Simulation summary

## InP(110) surface without adsorbates, recoil ejection of P from the surface, outward normal impulse on the phosphorus atom, bound to the surface via 3 indium neighbors and recessed 0.01 Å from the highest atom, 1.47 nm² simulation cell at 0 K
r2SCAN molecular dynamics results
remark: not checked against measurements
estimated residual outward kinetic energy of P after escape, for a recoil energy of 6.791 eV: 0.51 eV
estimated residual outward kinetic energy of P after escape, for a recoil energy of 7.885 eV: 1.89 eV

## a Si dangling bond (backed by one Ge, one O and one Si) near the interface of SiO2 on Si0.5Ge0.5(001) strained to Si, 0.7 Å into the Si0.5Ge0.5 from interface 2, total charge -1, reaction: Si-H + H in a bond of the channel → bare Si + H2
r²SCAN results
remark: one path at one site in one model; the bonds that change differ from those named; the products have a lower arrangement; the same calculation in HSE06 missed its lab check
activation energy of the reverse reaction: 0.13 eV
reaction energy ΔEr (EFS − EIS): 1.00 eV

## amorphous In-Zn oxide (In:Zn = 1:2), Zn atom (bonded to 5 O; 3.71 Å from the defect) at interstitial H (charge -1; as H on metal; nearest metals Zn at 1.6 Å, In at 1.8 Å, Zn at 2.3 Å, Zn at 3.3 Å and In at 3.4 Å)
r²SCAN results
remark: not checked against measurements; a learned potential made the glass; usually not the lowest form at this charge; without the cell's charged background, about 0.2 eV higher per unit of positive charge; with the core hole its sign may differ
initial-state Zn 1s core-level binding energy shift relative to the Zn average in the defect-free film: -0.30 eV
initial-state chemical shift of the Zn 1s XPS binding energy from the same atom's defect-free value: -0.14 eV

## Al3N4Y [Cm], Sc_Al defect, chemically ordered alloy, 2a site, 4 N neighbors, mean bond length 1.95 Å
r2SCAN with HSE06 band edges results
remark: a further charge may be stable
sole stable charge state: 0.00 e

## Cu at the Σ9 (114)[1-10] symmetric tilt grain boundary in bcc W, one solute atom per 0.85 nm²
GGA-PBEsol results
remark: only its sign in r2SCAN was checked against measurements
Rice-Wang change in work of separation per solute atom, solute left in its as-cleaved position (negative if embrittling): -0.92 eV

## gaseous Ge(OMe)3, name: trimethoxogermanium
binary-encounter-Bethe (BEB) theory on Hartree-Fock orbitals with an ωB97M-V threshold results
remark: this method missed its lab check
maximum total ionisation cross section by electron impact: 15.4 Å²

## non-crystalline In-Zn oxide of metal composition In:Zn = 5:1, In atom (bonded to 6 O at 2.07 to 2.63 Å), melt-quench model no. 5, without defects
r²SCAN results
remark: such values missed their lab check, which had only other elements; a learned potential made the glass
¹¹⁵In quadrupole coupling C_Q (eQV_zz/h): -201 MHz
quadrupolar asymmetry: 0.81

## gallium(III) phosphide (GaP) [F-43m], struck P lattice atom, E_recoil = 14.3 eV, single run, T = 0 K, N = 144 atoms, CN = 4 (Ga), PKA direction [0.75 0.4 1], 54° off the PKA→Ga bond vector, impact parameter b = 1.3 Å to P 3.6 Å ahead
RPBE on r2SCAN geometries results
remark: not checked against measurements
excess potential energy ΔE_pot over the pristine lattice at the trajectory's highest-energy snapshot: 11.15 eV

## transition state of the gas-phase protolysis Rh(EtCp)(chd) + HCOOH → Rh(HCOO)(chd) + EtCpH, singlet path; EtCpH: 1-ethylcyclopentadiene, chd: 1,3-cyclohexadiene
ωB97X-D3(BJ) results
imaginary frequency magnitude: 1475 cm-1
Hirshfeld partial charge summed over the first reactant's atoms: 0.14 e

## aqueous cleavage of the Si-N bond of SiCl(OH)2-NHSiH3 (a cluster model of nitride with leftover Cl) by water (helped by NH3), associative pathway, 3 additional explicit waters, etchant concentration 1 mol/L
ωB97M-V/SMD//B3LYP-D4 results
remark: this method missed its lab check; ωB97M-V's Si-N barriers are far below those from measured etch rates
ΔE‡_elec(gas) contribution to ΔG‡ (25 °C): -6.4 kJ/mol
continuum solvation contribution to the Gibbs energy of activation at 25 °C: -4.2 kJ/mol
zero-point energy contribution to the Gibbs free energy of activation at 25 °C: 11.6 kJ/mol
ΔH‡_thermal (25 °C, excl. ZPE): -7.5 kJ/mol
entropy correction (-TΔS) to the Gibbs activation energy at 25 °C: 71.5 kJ/mol

## quartz (silicon dioxide) [P3221], B_Si–Mg_Si, defect charge of -1
r²SCAN results
Bader partial charge q on one oxygen atom lying 3.0 Å from the defect center: -1.59 e
Bader partial charge q on one silicon atom lying 3.1 Å from the defect center: 3.25 e
Bader partial charge q on one oxygen atom lying 3.1 Å from the defect center: -1.61 e
Bader partial charge q on one silicon atom lying 3.5 Å from the defect center: 3.24 e
Bader partial charge q on one oxygen atom lying 3.6 Å from the defect center: -1.61 e
Bader partial charge q on one silicon atom lying 3.6 Å from the defect center: 3.23 e

## gaseous VCl3(OSiMe3), name: trichloro(trimethylsiloxo)vanadium
G0W0@ωB97X-D3(BJ)//ωB97X-D3(BJ) results
remark: not checked against measurements
binding energy of occupied level 1, counted from the highest, with levels of like energy grouped: 9.3 eV
binding energy of occupied level 2, counted from the highest, with levels of like energy grouped: 11.1 eV
binding energy of occupied level 3, counted from the highest, with levels of like energy grouped: 11.2 eV
binding energy of occupied level 4, counted from the highest, with levels of like energy grouped: 11.3 eV
binding energy of occupied level 5, counted from the highest, with levels of like energy grouped: 11.7 eV
binding energy of occupied level 6, counted from the highest, with levels of like energy grouped: 12.4 eV